Relaxed structures from a DFT study of In at the coincidence interface of Mo(110) with Ru(0001)

They can include metastable forms and reference structures, such as a clean host or a free molecule. Learned potentials proposed many of the starting structures, and made any amorphous part.

A periodic cell (InMo89Ru64), relaxed in r2SCAN with the first 31 atoms held:
154
Lattice="-5.4571 -7.7175 0 11.8238 -2.5725 0 -0.0549 -0.0776 21.9907" pbc="T T T"
Ru -0.762 -8.306 18.39
Ru -5.352 -7.652 18.4
Ru 6.519 -7.525 18.443
Ru 1.784 -7.045 18.424
Ru 4.373 -6.079 18.427
Ru -0.421 -5.485 18.424
Ru 6.842 -4.699 18.4
Ru 9.372 -3.754 18.443
Ru 4.514 -3.25 18.439
Ru -0.374 -2.723 18.427
Ru 2.247 -1.646 18.439
Ru 4.053 -8.742 18.524
Ru -2.884 -6.584 18.488
Ru 9.046 -6.485 18.524
Ru 7.026 -2.016 18.488
Ru 2.083 -4.283 18.559
Mo -3.232 -7.916 20.695
Mo 2.267 -7.928 20.73
Mo 4.991 -7.882 20.741
Mo 7.729 -7.918 20.704
Mo -0.415 -7.815 20.73
Mo 1.317 -5.367 20.724
Mo 6.768 -5.431 20.709
Mo -1.415 -5.324 20.73
Mo 4.039 -5.251 20.724
Mo 9.545 -5.314 20.741
Mo 0.518 -2.761 20.724
Mo 5.887 -2.788 20.695
Mo 11.262 -2.821 20.709
Mo 3.181 -2.73 20.727
Mo 8.598 -2.744 20.704
Mo 1.397 -9.115 0.944
Mo 6.849 -9.123 0.949
Mo -2.246 -6.54 0.943
Mo 5.041 -3.967 0.944
Mo 7.754 -3.976 0.948
Mo 1.395 -1.386 0.945
Mo 4.131 -1.387 0.948
Mo 4.121 -9.121 0.953
Mo 0.492 -6.535 0.978
Mo 3.212 -6.533 0.96
Mo 5.941 -6.547 0.962
Mo 8.666 -6.546 0.953
Mo -0.416 -3.968 0.959
Mo 2.308 -3.961 0.966
Mo 10.487 -3.973 0.961
Mo -3.146 -7.825 3.178
Mo -0.418 -7.818 3.173
Mo 2.311 -7.825 3.174
Mo 5.033 -7.825 3.176
Mo 7.764 -7.828 3.172
Mo 6.853 -5.256 3.17
Mo 9.583 -5.254 3.176
Mo -1.334 -5.249 3.173
Mo 1.4 -5.249 3.184
Mo 4.126 -5.247 3.18
Mo 0.493 -2.678 3.182
Mo 3.222 -2.673 3.166
Mo 5.944 -2.676 3.178
Mo 8.672 -2.682 3.171
Mo 11.398 -2.682 3.17
Mo 1.404 -9.11 5.394
Mo 4.12 -9.102 5.405
Mo 6.857 -9.11 5.392
Mo -2.24 -6.532 5.397
Mo 0.492 -6.532 5.391
Mo 3.223 -6.534 5.404
Mo 5.947 -6.538 5.397
Mo 8.685 -6.541 5.405
Mo -0.421 -3.957 5.402
Mo 2.315 -3.957 5.41
Mo 5.038 -3.962 5.402
Mo 7.764 -3.963 5.393
Mo 10.492 -3.964 5.399
Mo 1.4 -1.389 5.401
Mo 4.125 -1.393 5.398
Mo -3.154 -7.816 7.629
Mo -0.426 -7.841 7.568
Mo 5.05 -7.825 7.607
Mo 7.766 -7.82 7.609
Mo 6.86 -5.252 7.617
Mo 1.428 -5.203 7.598
Mo 4.149 -5.241 7.632
Mo 9.58 -5.241 7.605
Mo 0.493 -2.657 7.632
Mo 3.232 -2.656 7.64
Mo 5.955 -2.678 7.629
Mo 8.676 -2.675 7.611
Mo 11.401 -2.676 7.618
Mo 2.303 -7.797 7.652
Mo -1.303 -5.247 7.653
Mo 6.838 -9.137 9.838
Mo 6 -6.622 9.846
Mo 3.335 -6.455 9.848
Mo 7.745 -3.988 9.835
Mo 10.398 -3.947 9.846
Mo -0.383 -3.827 9.848
Mo 1.447 -9.245 9.861
Mo 4.136 -9.056 9.859
In 0.457 -6.582 9.877
Mo -2.384 -6.538 9.856
Mo 8.722 -6.508 9.859
Mo 2.315 -3.957 9.884
Mo 5.021 -3.963 9.888
Mo 1.404 -1.406 9.888
Mo 4.193 -1.294 9.852
Ru 8.089 -7.768 12.024
Ru 8.619 -2.355 12.024
Ru -3.89 -7.843 12.118
Ru 3.633 -4.593 12.138
Ru 6.174 -3.384 12.117
Ru 1.271 -2.923 12.137
Ru 5.663 -8.879 12.154
Ru 0.835 -8.361 12.166
Ru 3.37 -7.344 12.163
Ru -1.346 -6.816 12.164
Ru 5.839 -6.01 12.188
Ru 1.174 -5.565 12.178
Ru 8.376 -5.012 12.153
Ru -1.233 -4.09 12.163
Ru 3.748 -1.925 12.152
Ru -0.801 -1.313 12.188
Ru -0.737 -8.271 14.228
Ru 6.559 -7.549 14.241
Ru 1.797 -7.083 14.238
Ru -2.943 -6.59 14.242
Ru -0.462 -5.484 14.239
Ru 9.334 -3.723 14.241
Ru 7.041 -2.073 14.242
Ru 6.373 -10.27 14.259
Ru 4.065 -8.743 14.279
Ru 9.04 -6.472 14.278
Ru 4.294 -6.007 14.266
Ru 6.832 -4.808 14.258
Ru 2.048 -4.332 14.271
Ru 4.541 -3.278 14.254
Ru -0.28 -2.772 14.266
Ru 2.209 -1.629 14.254
Ru 5.645 -8.841 16.342
Ru 0.865 -8.365 16.332
Ru -3.831 -7.883 16.304
Ru 8.137 -7.757 16.319
Ru 3.367 -7.291 16.347
Ru -1.362 -6.79 16.331
Ru 5.914 -6.095 16.343
Ru 1.142 -5.613 16.301
Ru 8.421 -5.017 16.342
Ru 3.626 -4.563 16.338
Ru -1.184 -4.073 16.347
Ru 10.918 -3.845 16.343
Ru 6.117 -3.342 16.303
Ru 1.304 -2.921 16.338
Ru 8.611 -2.305 16.32
Ru 3.808 -1.841 16.307

A periodic cell (InMo89Ru64), relaxed in r2SCAN with the first 31 atoms held:
154
Lattice="-5.4571 -7.7175 0 11.8238 -2.5725 0 -0.0549 -0.0776 21.9907" pbc="T T T"
Ru -0.762 -8.306 18.39
Ru -5.352 -7.652 18.4
Ru 6.519 -7.525 18.443
Ru 1.784 -7.045 18.424
Ru 4.373 -6.079 18.427
Ru -0.421 -5.485 18.424
Ru 6.842 -4.699 18.4
Ru 9.372 -3.754 18.443
Ru 4.514 -3.25 18.439
Ru -0.374 -2.723 18.427
Ru 2.247 -1.646 18.439
Ru 4.053 -8.742 18.524
Ru -2.884 -6.584 18.488
Ru 9.046 -6.485 18.524
Ru 7.026 -2.016 18.488
Ru 2.083 -4.283 18.559
Mo -3.232 -7.916 20.695
Mo 2.267 -7.928 20.73
Mo 4.991 -7.882 20.741
Mo 7.729 -7.918 20.704
Mo -0.415 -7.815 20.73
Mo 1.317 -5.367 20.724
Mo 6.768 -5.431 20.709
Mo -1.415 -5.324 20.73
Mo 4.039 -5.251 20.724
Mo 9.545 -5.314 20.741
Mo 0.518 -2.761 20.724
Mo 5.887 -2.788 20.695
Mo 11.262 -2.821 20.709
Mo 3.181 -2.73 20.727
Mo 8.598 -2.744 20.704
Mo 1.395 -9.118 0.946
Mo 6.848 -9.126 0.947
Mo -2.247 -6.542 0.944
Mo 5.036 -3.968 0.947
Mo 7.753 -3.978 0.948
Mo 4.129 -1.388 0.948
Mo 4.118 -9.123 0.953
Mo 5.94 -6.55 0.961
Mo 0.493 -6.539 0.972
Mo 3.21 -6.536 0.961
Mo 8.661 -6.546 0.95
Mo -0.418 -3.972 0.96
Mo 2.307 -3.964 0.966
Mo 10.485 -3.976 0.959
Mo 1.396 -1.392 0.951
Mo -3.152 -7.833 3.179
Mo -0.424 -7.825 3.175
Mo 2.307 -7.831 3.177
Mo 5.029 -7.831 3.173
Mo 7.76 -7.835 3.175
Mo -1.337 -5.254 3.165
Mo 1.396 -5.252 3.182
Mo 4.127 -5.253 3.174
Mo 6.846 -5.259 3.17
Mo 9.582 -5.26 3.178
Mo 0.487 -2.679 3.179
Mo 3.219 -2.68 3.174
Mo 5.94 -2.683 3.177
Mo 8.667 -2.688 3.172
Mo 11.393 -2.688 3.167
Mo 1.396 -9.116 5.395
Mo 4.13 -9.122 5.404
Mo 6.847 -9.116 5.394
Mo -2.241 -6.541 5.395
Mo 0.485 -6.541 5.4
Mo 3.217 -6.539 5.399
Mo 5.938 -6.545 5.397
Mo 8.669 -6.542 5.395
Mo -0.425 -3.973 5.397
Mo 2.313 -3.969 5.404
Mo 5.027 -3.964 5.411
Mo 7.757 -3.97 5.395
Mo 10.484 -3.969 5.4
Mo 1.393 -1.396 5.389
Mo 4.129 -1.399 5.408
Mo -3.13 -7.801 7.598
Mo -0.408 -7.821 7.605
Mo 2.312 -7.824 7.621
Mo 5.024 -7.825 7.605
Mo 7.759 -7.826 7.61
Mo 1.409 -5.254 7.618
Mo 4.132 -5.257 7.628
Mo 6.851 -5.264 7.619
Mo 9.567 -5.26 7.608
Mo -1.334 -5.249 7.623
Mo 0.462 -2.71 7.593
Mo 5.951 -2.688 7.63
Mo 8.658 -2.677 7.618
Mo 11.408 -2.698 7.646
Mo 3.203 -2.661 7.659
Mo 6.835 -9.053 9.818
Mo 0.462 -6.566 9.825
Mo 5.964 -6.621 9.847
Mo 7.717 -3.99 9.837
Mo 1.439 -9.155 9.862
Mo 4.148 -9.076 9.859
Mo -2.294 -6.526 9.851
Mo 3.22 -6.496 9.867
Mo 8.706 -6.525 9.858
Mo 2.322 -4.062 9.871
Mo -0.369 -3.963 9.86
Mo 5.002 -3.979 9.876
Mo 10.298 -3.989 9.863
In 1.378 -1.429 9.903
Mo 4.281 -1.297 9.853
Ru 8.073 -7.759 12.035
Ru 8.629 -2.361 12.023
Ru 0.816 -8.305 12.149
Ru -1.301 -6.82 12.145
Ru 1.158 -5.61 12.055
Ru 3.635 -4.584 12.14
Ru 6.169 -3.365 12.107
Ru 5.671 -8.877 12.155
Ru -3.876 -7.81 12.19
Ru 3.373 -7.357 12.168
Ru 5.855 -6.003 12.191
Ru 8.381 -5.009 12.157
Ru -1.249 -4.071 12.162
Ru 1.299 -2.954 12.185
Ru 3.757 -1.921 12.15
Ru -0.836 -1.296 12.203
Ru -0.733 -8.266 14.238
Ru 6.552 -7.541 14.248
Ru 1.794 -7.073 14.235
Ru -2.938 -6.579 14.243
Ru -0.457 -5.482 14.227
Ru 9.337 -3.719 14.244
Ru 7.041 -2.066 14.243
Ru 6.369 -10.258 14.268
Ru 4.066 -8.741 14.287
Ru 9.04 -6.471 14.288
Ru 4.289 -6 14.259
Ru 6.833 -4.798 14.256
Ru 2.046 -4.338 14.271
Ru 4.543 -3.272 14.252
Ru -0.277 -2.775 14.257
Ru 2.217 -1.627 14.251
Ru 5.644 -8.837 16.343
Ru 0.872 -8.361 16.332
Ru -3.83 -7.882 16.305
Ru 8.136 -7.753 16.321
Ru -1.356 -6.784 16.328
Ru 5.911 -6.087 16.343
Ru 1.14 -5.61 16.297
Ru 8.421 -5.013 16.342
Ru 3.626 -4.56 16.339
Ru -1.181 -4.071 16.348
Ru 6.117 -3.34 16.303
Ru 1.304 -2.92 16.339
Ru 8.611 -2.302 16.322
Ru 3.807 -1.841 16.304
Ru -0.902 -1.275 16.338
Ru 3.366 -7.288 16.352

A periodic cell (InMo89Ru64), relaxed in r2SCAN with the first 31 atoms held:
154
Lattice="-5.4571 -7.7175 0 11.8238 -2.5725 0 -0.0549 -0.0776 21.9907" pbc="T T T"
Ru -0.762 -8.306 18.39
Ru -5.352 -7.652 18.4
Ru 6.519 -7.525 18.443
Ru 1.784 -7.045 18.424
Ru 4.373 -6.079 18.427
Ru -0.421 -5.485 18.424
Ru 6.842 -4.699 18.4
Ru 9.372 -3.754 18.443
Ru 4.514 -3.25 18.439
Ru -0.374 -2.723 18.427
Ru 2.247 -1.646 18.439
Ru 4.053 -8.742 18.524
Ru -2.884 -6.584 18.488
Ru 9.046 -6.485 18.524
Ru 7.026 -2.016 18.488
Ru 2.083 -4.283 18.559
Mo -3.232 -7.916 20.695
Mo 2.267 -7.928 20.73
Mo 4.991 -7.882 20.741
Mo 7.729 -7.918 20.704
Mo -0.415 -7.815 20.73
Mo 1.317 -5.367 20.724
Mo 6.768 -5.431 20.709
Mo -1.415 -5.324 20.73
Mo 4.039 -5.251 20.724
Mo 9.545 -5.314 20.741
Mo 0.518 -2.761 20.724
Mo 5.887 -2.788 20.695
Mo 11.262 -2.821 20.709
Mo 3.181 -2.73 20.727
Mo 8.598 -2.744 20.704
Mo 1.392 -9.125 0.943
Mo 6.843 -9.133 0.947
Mo -2.251 -6.549 0.942
Mo 5.033 -3.974 0.946
Mo 7.749 -3.986 0.947
Mo 1.392 -1.398 0.947
Mo 4.127 -1.394 0.948
Mo 4.114 -9.131 0.953
Mo 5.935 -6.557 0.959
Mo 8.66 -6.556 0.953
Mo 0.488 -6.542 0.974
Mo 3.209 -6.545 0.957
Mo -0.424 -3.975 0.956
Mo 2.305 -3.97 0.965
Mo 10.48 -3.983 0.96
Mo -3.163 -7.843 3.174
Mo -0.431 -7.841 3.171
Mo 2.298 -7.845 3.174
Mo 5.024 -7.845 3.177
Mo 7.75 -7.847 3.171
Mo -1.345 -5.27 3.174
Mo 1.388 -5.269 3.171
Mo 4.118 -5.268 3.176
Mo 6.842 -5.275 3.166
Mo 9.572 -5.272 3.177
Mo 0.479 -2.695 3.176
Mo 3.209 -2.693 3.174
Mo 5.936 -2.7 3.173
Mo 8.659 -2.701 3.171
Mo 11.387 -2.702 3.166
Mo 1.388 -9.14 5.394
Mo 4.111 -9.137 5.391
Mo 6.845 -9.143 5.407
Mo -2.261 -6.559 5.391
Mo 0.48 -6.556 5.385
Mo 3.202 -6.559 5.404
Mo 5.929 -6.568 5.398
Mo 8.657 -6.564 5.392
Mo -0.431 -3.989 5.404
Mo 2.293 -3.989 5.396
Mo 5.032 -3.996 5.393
Mo 7.742 -3.989 5.407
Mo 10.476 -3.994 5.397
Mo 1.376 -1.41 5.395
Mo 4.114 -1.416 5.385
Mo -3.158 -7.874 7.644
Mo 2.301 -7.861 7.622
Mo 5.011 -7.857 7.613
Mo 7.745 -7.858 7.614
Mo -0.424 -7.824 7.554
Mo -1.356 -5.276 7.621
Mo 1.379 -5.286 7.623
Mo 4.11 -5.291 7.627
Mo 6.845 -5.3 7.617
Mo 9.566 -5.291 7.611
Mo 0.46 -2.712 7.628
Mo 3.178 -2.746 7.569
Mo 5.909 -2.707 7.644
Mo 8.659 -2.715 7.615
Mo 11.364 -2.708 7.62
Mo 6.829 -9.17 9.837
Mo 0.439 -6.619 9.827
Mo 7.725 -4.014 9.838
In 4.144 -1.379 9.807
Mo 1.498 -9.206 9.874
Mo 4.128 -9.101 9.864
Mo 5.939 -6.681 9.85
Mo -2.36 -6.484 9.878
Mo 3.181 -6.51 9.866
Mo 8.688 -6.537 9.859
Mo 5.04 -4.11 9.86
Mo -0.378 -4.001 9.865
Mo 2.287 -4 9.89
Mo 10.369 -4.029 9.854
Mo 1.268 -1.443 9.859
Ru 8.08 -7.748 12.045
Ru 1.157 -5.588 12.03
Ru 8.637 -2.354 12.049
Ru 0.817 -8.284 12.147
Ru -3.868 -7.85 12.108
Ru -1.267 -6.805 12.148
Ru 3.658 -4.569 12.129
Ru 6.154 -3.362 12.106
Ru 1.282 -2.894 12.127
Ru 5.664 -8.862 12.158
Ru 3.402 -7.339 12.164
Ru 5.867 -5.988 12.189
Ru 8.392 -5.005 12.157
Ru -1.243 -4.05 12.161
Ru -0.793 -1.277 12.194
Ru 3.785 -1.867 12.289
Ru 6.563 -7.541 14.25
Ru 1.804 -7.069 14.226
Ru -2.942 -6.578 14.247
Ru -0.454 -5.472 14.227
Ru 7.049 -2.067 14.247
Ru 6.386 -10.255 14.26
Ru 4.068 -8.738 14.284
Ru -0.714 -8.236 14.266
Ru 9.041 -6.468 14.284
Ru 4.297 -5.991 14.258
Ru 6.84 -4.789 14.257
Ru 2.048 -4.333 14.267
Ru 9.339 -3.717 14.25
Ru 4.553 -3.282 14.257
Ru -0.266 -2.763 14.259
Ru 2.198 -1.619 14.256
Ru 5.648 -8.836 16.343
Ru 0.88 -8.357 16.332
Ru -3.83 -7.878 16.307
Ru 8.141 -7.751 16.325
Ru -1.36 -6.773 16.331
Ru 5.916 -6.084 16.34
Ru 1.142 -5.611 16.293
Ru 8.423 -5.012 16.343
Ru 3.625 -4.558 16.337
Ru 6.121 -3.338 16.305
Ru 1.308 -2.92 16.337
Ru 8.615 -2.298 16.326
Ru 3.808 -1.84 16.313
Ru -0.897 -1.267 16.34
Ru 3.37 -7.284 16.353
Ru -1.179 -4.068 16.352

A periodic cell (InMo89Ru64), relaxed in r2SCAN with the first 31 atoms held:
154
Lattice="-5.4571 -7.7175 0 11.8238 -2.5725 0 -0.0549 -0.0776 21.9907" pbc="T T T"
Ru -0.762 -8.306 18.39
Ru -5.352 -7.652 18.4
Ru 6.519 -7.525 18.443
Ru 1.784 -7.045 18.424
Ru 4.373 -6.079 18.427
Ru -0.421 -5.485 18.424
Ru 6.842 -4.699 18.4
Ru 9.372 -3.754 18.443
Ru 4.514 -3.25 18.439
Ru -0.374 -2.723 18.427
Ru 2.247 -1.646 18.439
Ru 4.053 -8.742 18.524
Ru -2.884 -6.584 18.488
Ru 9.046 -6.485 18.524
Ru 7.026 -2.016 18.488
Ru 2.083 -4.283 18.559
Mo -3.232 -7.916 20.695
Mo 2.267 -7.928 20.73
Mo 4.991 -7.882 20.741
Mo 7.729 -7.918 20.704
Mo -0.415 -7.815 20.73
Mo 1.317 -5.367 20.724
Mo 6.768 -5.431 20.709
Mo -1.415 -5.324 20.73
Mo 4.039 -5.251 20.724
Mo 9.545 -5.314 20.741
Mo 0.518 -2.761 20.724
Mo 5.887 -2.788 20.695
Mo 11.262 -2.821 20.709
Mo 3.181 -2.73 20.727
Mo 8.598 -2.744 20.704
Mo 1.402 -9.125 0.943
Mo 6.853 -9.132 0.947
Mo -2.238 -6.551 0.94
Mo 5.045 -3.975 0.948
Mo 7.76 -3.985 0.947
Mo 1.403 -1.398 0.947
Mo 4.137 -1.394 0.948
Mo 4.126 -9.13 0.953
Mo 5.943 -6.554 0.956
Mo 8.67 -6.556 0.953
Mo 0.498 -6.543 0.975
Mo 3.218 -6.544 0.96
Mo -0.411 -3.977 0.959
Mo 2.315 -3.971 0.964
Mo 10.491 -3.982 0.96
Mo -3.14 -7.844 3.175
Mo -0.408 -7.84 3.173
Mo 2.318 -7.844 3.174
Mo 5.044 -7.844 3.176
Mo 7.772 -7.846 3.162
Mo -1.323 -5.268 3.174
Mo 1.412 -5.269 3.177
Mo 4.138 -5.267 3.177
Mo 6.862 -5.273 3.169
Mo 9.593 -5.271 3.175
Mo 0.504 -2.696 3.173
Mo 3.231 -2.694 3.172
Mo 5.954 -2.696 3.175
Mo 8.678 -2.699 3.171
Mo 11.408 -2.703 3.167
Mo 1.423 -9.139 5.409
Mo 4.136 -9.131 5.393
Mo 6.872 -9.134 5.39
Mo -2.225 -6.563 5.396
Mo 0.509 -6.562 5.397
Mo 3.236 -6.558 5.402
Mo 5.959 -6.564 5.402
Mo 8.683 -6.567 5.383
Mo -0.394 -3.993 5.394
Mo 2.324 -3.982 5.413
Mo 5.055 -3.989 5.396
Mo 7.774 -3.984 5.397
Mo 10.508 -3.993 5.38
Mo 1.42 -1.42 5.393
Mo 4.146 -1.414 5.402
Mo -3.115 -7.856 7.624
Mo 7.791 -7.855 7.617
Mo -0.397 -7.848 7.603
Mo 2.333 -7.849 7.624
Mo 5.051 -7.848 7.617
Mo -1.306 -5.283 7.614
Mo 1.435 -5.282 7.617
Mo 4.152 -5.279 7.636
Mo 6.867 -5.287 7.621
Mo 9.588 -5.321 7.553
Mo 0.506 -2.698 7.643
Mo 3.257 -2.707 7.628
Mo 5.959 -2.702 7.627
Mo 8.716 -2.724 7.648
Mo 11.442 -2.677 7.564
Mo 6.877 -9.173 9.84
Mo 0.495 -6.618 9.817
Mo 7.666 -4.015 9.849
In 10.469 -4.024 9.801
Mo 1.444 -9.188 9.858
Mo 4.126 -9.03 9.882
Mo 6.002 -6.677 9.851
Mo -2.279 -6.561 9.855
Mo 3.248 -6.496 9.88
Mo 8.732 -6.539 9.859
Mo -0.308 -4.09 9.864
Mo 2.327 -3.999 9.879
Mo 5.026 -4.019 9.873
Mo 1.525 -1.45 9.872
Mo 4.23 -1.34 9.851
Ru 8.072 -7.751 12.025
Ru 1.137 -5.587 12.05
Ru 5.661 -8.844 12.149
Ru 0.806 -8.299 12.142
Ru -3.911 -7.818 12.111
Ru -1.299 -6.812 12.136
Ru 3.63 -4.572 12.136
Ru 6.148 -3.351 12.116
Ru 1.237 -2.896 12.122
Ru 8.592 -2.33 12.068
Ru 3.356 -7.331 12.19
Ru 5.822 -5.987 12.18
Ru 8.379 -4.982 12.163
Ru -1.249 -4.048 12.164
Ru 3.72 -1.905 12.16
Ru -0.876 -1.276 12.305
Ru -0.748 -8.259 14.229
Ru 6.55 -7.531 14.243
Ru 1.776 -7.06 14.237
Ru -2.948 -6.581 14.24
Ru -0.469 -5.469 14.227
Ru 7.031 -2.055 14.249
Ru 6.374 -10.238 14.258
Ru 4.058 -8.727 14.289
Ru 9.03 -6.466 14.287
Ru 4.278 -5.99 14.262
Ru 6.823 -4.794 14.254
Ru 2.033 -4.322 14.261
Ru 9.294 -3.705 14.267
Ru 4.53 -3.262 14.251
Ru -0.276 -2.777 14.267
Ru 2.196 -1.615 14.25
Ru 5.642 -8.831 16.341
Ru 0.861 -8.355 16.331
Ru -3.837 -7.876 16.304
Ru 8.134 -7.751 16.322
Ru -1.365 -6.779 16.33
Ru 5.907 -6.084 16.343
Ru 1.134 -5.602 16.295
Ru 8.413 -5.013 16.346
Ru 3.615 -4.553 16.338
Ru -1.188 -4.068 16.349
Ru 10.917 -3.837 16.342
Ru 6.109 -3.336 16.301
Ru 1.303 -2.917 16.338
Ru 8.603 -2.291 16.329
Ru 3.799 -1.835 16.308
Ru 3.359 -7.28 16.353

A periodic cell (InMo89Ru64), relaxed in r2SCAN with the first 31 atoms held:
154
Lattice="-5.4571 -7.7175 0 11.8238 -2.5725 0 -0.0549 -0.0776 21.9907" pbc="T T T"
Ru -0.762 -8.306 18.39
Ru -5.352 -7.652 18.4
Ru 6.519 -7.525 18.443
Ru 1.784 -7.045 18.424
Ru 4.373 -6.079 18.427
Ru -0.421 -5.485 18.424
Ru 6.842 -4.699 18.4
Ru 9.372 -3.754 18.443
Ru 4.514 -3.25 18.439
Ru -0.374 -2.723 18.427
Ru 2.247 -1.646 18.439
Ru 4.053 -8.742 18.524
Ru -2.884 -6.584 18.488
Ru 9.046 -6.485 18.524
Ru 7.026 -2.016 18.488
Ru 2.083 -4.283 18.559
Mo -3.232 -7.916 20.695
Mo 2.267 -7.928 20.73
Mo 4.991 -7.882 20.741
Mo 7.729 -7.918 20.704
Mo -0.415 -7.815 20.73
Mo 1.317 -5.367 20.724
Mo 6.768 -5.431 20.709
Mo -1.415 -5.324 20.73
Mo 4.039 -5.251 20.724
Mo 9.545 -5.314 20.741
Mo 0.518 -2.761 20.724
Mo 5.887 -2.788 20.695
Mo 11.262 -2.821 20.709
Mo 3.181 -2.73 20.727
Mo 8.598 -2.744 20.704
Mo 1.399 -9.112 0.944
Mo 6.848 -9.117 0.944
Mo -2.243 -6.538 0.945
Mo 5.04 -3.962 0.947
Mo 7.756 -3.973 0.946
Mo 1.4 -1.385 0.948
Mo 4.136 -1.385 0.944
Mo 4.123 -9.119 0.954
Mo 0.494 -6.531 0.974
Mo 3.214 -6.531 0.959
Mo 5.943 -6.544 0.961
Mo 8.668 -6.543 0.952
Mo -0.414 -3.965 0.961
Mo 2.311 -3.958 0.965
Mo 10.489 -3.97 0.958
Mo -3.143 -7.819 3.167
Mo -0.416 -7.815 3.174
Mo 2.313 -7.82 3.173
Mo 5.036 -7.819 3.176
Mo 7.768 -7.823 3.172
Mo -1.327 -5.243 3.176
Mo 1.405 -5.246 3.18
Mo 4.131 -5.243 3.174
Mo 6.855 -5.25 3.166
Mo 9.585 -5.247 3.174
Mo 0.494 -2.671 3.178
Mo 3.222 -2.669 3.175
Mo 5.948 -2.673 3.176
Mo 8.674 -2.677 3.17
Mo 11.405 -2.679 3.17
Mo 1.405 -9.1 5.395
Mo 4.132 -9.099 5.39
Mo 6.863 -9.105 5.396
Mo -2.233 -6.531 5.393
Mo 0.504 -6.529 5.399
Mo 3.219 -6.519 5.414
Mo 5.951 -6.53 5.393
Mo 8.677 -6.525 5.39
Mo -0.411 -3.952 5.388
Mo 2.321 -3.956 5.409
Mo 5.043 -3.956 5.394
Mo 7.772 -3.959 5.401
Mo 10.492 -3.953 5.396
Mo 1.411 -1.377 5.392
Mo 4.136 -1.379 5.408
Mo -3.137 -7.811 7.635
Mo -0.406 -7.814 7.607
Mo 2.331 -7.812 7.62
Mo 5.046 -7.814 7.609
Mo 7.77 -7.817 7.607
Mo -1.333 -5.263 7.584
Mo 9.6 -5.251 7.619
Mo 4.15 -5.243 7.625
Mo 6.853 -5.242 7.61
Mo 3.244 -2.66 7.631
Mo 5.955 -2.663 7.632
Mo 8.669 -2.655 7.61
Mo 11.403 -2.66 7.615
Mo 0.513 -2.614 7.582
Mo 1.392 -5.217 7.65
Mo 6.878 -9.12 9.831
Mo 0.515 -6.648 9.835
Mo 8.643 -6.498 9.824
Mo 7.755 -3.973 9.831
Mo 4.195 -1.286 9.849
Mo 1.433 -9.158 9.868
Mo 4.144 -9.047 9.852
Mo 5.982 -6.625 9.853
Mo -2.282 -6.502 9.867
Mo 3.238 -6.458 9.862
Mo 5.05 -3.968 9.875
In -0.324 -3.929 9.867
Mo 2.447 -3.948 9.879
Mo 10.361 -3.865 9.854
Mo 1.422 -1.402 9.882
Ru 8.072 -7.756 12.028
Ru 8.634 -2.366 12.027
Ru 5.662 -8.883 12.143
Ru -3.898 -7.836 12.118
Ru -1.293 -6.828 12.14
Ru 1.164 -5.632 12.065
Ru 6.167 -3.368 12.111
Ru 1.275 -2.913 12.149
Ru 3.744 -1.933 12.149
Ru 0.808 -8.321 12.16
Ru 3.363 -7.364 12.155
Ru 5.843 -6.01 12.196
Ru 8.381 -5.02 12.154
Ru 3.638 -4.588 12.151
Ru -0.808 -1.319 12.201
Ru -1.281 -4.077 12.26
Ru -0.744 -8.275 14.235
Ru 6.553 -7.55 14.246
Ru 1.791 -7.075 14.237
Ru -2.94 -6.594 14.241
Ru -0.446 -5.502 14.237
Ru 9.332 -3.722 14.249
Ru 7.045 -2.073 14.247
Ru 2.209 -1.637 14.248
Ru 6.369 -10.273 14.255
Ru 4.065 -8.75 14.279
Ru 9.024 -6.475 14.29
Ru 4.286 -6.012 14.264
Ru 6.832 -4.805 14.255
Ru 2.05 -4.345 14.27
Ru 4.543 -3.278 14.256
Ru -0.269 -2.773 14.277
Ru 5.642 -8.843 16.343
Ru 0.867 -8.365 16.33
Ru -3.833 -7.887 16.302
Ru 8.133 -7.76 16.32
Ru 3.366 -7.295 16.35
Ru -1.364 -6.787 16.326
Ru 5.912 -6.094 16.342
Ru 1.143 -5.616 16.302
Ru 8.416 -5.014 16.343
Ru 3.624 -4.564 16.34
Ru 10.919 -3.847 16.34
Ru 6.118 -3.344 16.302
Ru 1.308 -2.927 16.341
Ru 8.612 -2.303 16.324
Ru 3.804 -1.846 16.311
Ru -1.185 -4.079 16.353
